First-principles data

Formula & Space group & Theory & Cohesive energy with spin-orbit coupling [eV/atom] \\
\hline
Ca$_2$ZnWN$_4$ & Pmn2$_1$, #31 & r2SCAN & 5.00 \\